Within r2SCAN+rVV10, C<sub>3</sub>H<sub>10</sub>CdCl<sub>3</sub>N (Pnma) is found to have a mean net atomic charge of N from Bader analysis of -1.09 e, a mean net atomic charge of H from Bader analysis of 0.12 e, a mean net atomic charge of Cd from Bader analysis of 1.21 e, a mean net atomic charge of C from Bader analysis of 0.24 e and a mean net atomic charge of Cl from Bader analysis of -0.68 e.
Within r2SCAN, the strontium beryllium arsenide SrBeAs<sub>2</sub> (Fmm2) is found to have a mean net atomic charge of Sr from Bader analysis of 1.41 e, a mean net atomic charge of Be from Bader analysis of 1.56 e and a mean net atomic charge of As from Bader analysis of -1.48 e.
the calcium lanthanum niobium oxide Ca<sub>2</sub>LaNbO<sub>6</sub> (Pc) was studied in r2SCAN, where its mean net atomic charge of Ca from Bader analysis equals 1.59 e, its mean net atomic charge of La from Bader analysis equals 2.14 e, its mean net atomic charge of Nb from Bader analysis equals 2.85 e and its mean net atomic charge of O from Bader analysis equals -1.36 e.
the Ag-Ga-Al compound Ag<sub>9</sub>GaAl<sub>2</sub> (P4/mmm) was studied in r2SCAN, where its mean net atomic charge of Ag from Bader analysis equals -0.25 e, its mean net atomic charge of Ga from Bader analysis equals 0.25 e and its mean net atomic charge of Al from Bader analysis equals 1.02 e.
the Sc-Ni-Zn compound Sc<sub>2</sub>Ni<sub>2</sub>Zn (C2/c) was studied in r2SCAN, where its mean net atomic charge of Sc from Bader analysis equals 1.50 e, its mean net atomic charge of Ni from Bader analysis equals -1.19 e and its mean net atomic charge of Zn from Bader analysis equals -0.61 e.
the Sr-Pd-Zn compound Sr<sub>3</sub>Pd<sub>3</sub>Zn (C2/m) was studied in r2SCAN, where its mean net atomic charge of Sr from Bader analysis equals 1.30 e, its mean net atomic charge of Pd from Bader analysis equals -1.28 e and its mean net atomic charge of Zn from Bader analysis equals -0.05 e.
Within r2SCAN, the strontium mercury fluoride Sr<sub>4</sub>HgF<sub>10</sub> (I4/m) is found to have a mean net atomic charge of Sr from Bader analysis of 1.72 e, a mean net atomic charge of Hg from Bader analysis of 1.37 e and a mean net atomic charge of F from Bader analysis of -0.82 e.
the Ca-Ni-Zn compound Ca<sub>8</sub>Ni<sub>2</sub>Zn (Cm) was studied in r2SCAN, where its mean net atomic charge of Ca from Bader analysis equals 1.08 e, its mean net atomic charge of Ni from Bader analysis equals -3.10 e and its mean net atomic charge of Zn from Bader analysis equals -2.41 e.